Calculated properties

At the ωB97M(2)//PBE0-D3(BJ) level, the gas-phase reaction ZrF4(py) → ZrF4 + pyridine (py: pyridine) (remark: not checked against measurements) shows a bond dissociation enthalpy (BDE) at 298 K of 104.0 kJ mol⁻¹.
At the ωB97M(2)//PBE0-D3(BJ) level, the gas-phase reaction SiCl3(NHMe) → SiCl3 + NHMe (remark: not checked against measurements) shows a bond dissociation enthalpy (BDE) at 298 K of 441.0 kJ mol⁻¹.
According to PBE0-D3(BJ), the gas-phase reaction Mg(EtCp)2 → Mg(EtCp) + EtCp (remark: not checked against measurements) has a bond dissociation enthalpy (BDE) at 298 K of 320.1 kJ mol⁻¹ and a ΔS(298 K, 1 bar) for the reaction of 205 J/(mol K).
According to r2SCAN-D4//PBE0-D3(BJ), the gas-phase reaction PtCl2(PMe3)2 → PtCl(PMe3)2 + Cl (remark: not checked against measurements) has a bond dissociation enthalpy (BDE) at 298 K of 380.9 kJ mol⁻¹.
At the r2SCAN-D4//PBE0-D3(BJ) level, the gas-phase reaction Rh(allyl)3 → Rh(allyl)2 + allyl (remark: not checked against measurements) shows a bond dissociation enthalpy (BDE) at 298 K of 191.0 kJ mol⁻¹.
According to r2SCAN-D4//PBE0-D3(BJ), the gas-phase reaction In(Me-amd) → In + Me-amd (Me-amd: N,N'-dimethylacetamidinato) (remark: not checked against measurements; spin-orbit coupling is treated only roughly) has a bond dissociation enthalpy (BDE) at 298 K of 301.5 kJ mol⁻¹.
At the r2SCAN-D4//PBE0-D3(BJ) level, the gas-phase reaction ZnCl(NEtMe) → ZnCl + NEtMe (remark: not checked against measurements) shows a bond dissociation enthalpy (BDE) at 298 K of 262.6 kJ mol⁻¹.
According to ωB97M-V//PBE0-D3(BJ), the gas-phase reaction W(CO)5(PH3) → W(CO)5 + PH3 (remark: this method missed its lab check) has a bond dissociation enthalpy (BDE) at 298 K of 161.8 kJ mol⁻¹, a Gibbs free energy of reaction at 298 K and 1 bar of 116 kJ mol⁻¹, a Gibbs free energy of reaction at 500 K and 1 bar of 82 kJ mol⁻¹ and a Gibbs free energy of reaction at 700 K and 1 bar of 49 kJ mol⁻¹.
At the r2SCAN-D4//PBE0-D3(BJ) level, the gas-phase reaction GaF2(OH) → GaF(OH) + F (remark: not checked against measurements) shows a bond dissociation enthalpy (BDE) at 298 K of 499.5 kJ mol⁻¹.
At the ωB97M(2)//PBE0-D3(BJ) level, the gas-phase reaction Mo(C2H4)(CO)5 → Mo(CO)5 + C2H4 (remark: this method missed its lab check) shows a bond dissociation enthalpy (BDE) at 298 K of 128.7 kJ mol⁻¹.
According to r2SCAN-D4//PBE0-D3(BJ), the gas-phase reaction AsH2(OEt) → AsH2 + OEt (remark: not checked against measurements) has a bond dissociation enthalpy (BDE) at 298 K of 255.3 kJ mol⁻¹.
At the PBE0-D3(BJ) level, the gas-phase reaction BiCl2(OMe) → BiCl2 + OMe (remark: not checked against measurements) shows a bond dissociation enthalpy (BDE) at 298 K of 238.2 kJ mol⁻¹ and a ΔS(298 K, 1 bar) for the reaction of 165 J/(mol K).
At the CCSD(T)//PBE0-D3(BJ) level, the gas-phase reaction B(CH2SiMe3)Cl2 → BCl2 + CH2SiMe3 (remark: not checked against measurements) shows a bond dissociation enthalpy (BDE) at 298 K of 449.5 kJ mol⁻¹.
According to ωB97M-V//PBE0-D3(BJ), the gas-phase reaction SnMe3(NH2) → SnMe2(NH2) + Me has a bond dissociation enthalpy (BDE) at 298 K of 282.7 kJ mol⁻¹, a Gibbs free energy of reaction at 298 K and 1 bar of 238 kJ mol⁻¹, a Gibbs free energy of reaction at 500 K and 1 bar of 206 kJ mol⁻¹ and a Gibbs free energy of reaction at 700 K and 1 bar of 174 kJ mol⁻¹.
According to ωB97M-V//PBE0-D3(BJ), the gas-phase reaction ZrH(OMe)3 → ZrH(OMe)2 + OMe (remark: not checked against measurements) has a bond dissociation enthalpy (BDE) at 298 K of 492.4 kJ mol⁻¹, a Gibbs free energy of reaction at 298 K and 1 bar of 440 kJ mol⁻¹, a Gibbs free energy of reaction at 500 K and 1 bar of 402 kJ mol⁻¹ and a Gibbs free energy of reaction at 700 K and 1 bar of 363 kJ mol⁻¹.
At the r2SCAN-D4//PBE0-D3(BJ) level, the gas-phase reaction GaCl(NH2)2 → Ga(NH2)2 + Cl (remark: not checked against measurements) shows a bond dissociation enthalpy (BDE) at 298 K of 436.8 kJ mol⁻¹.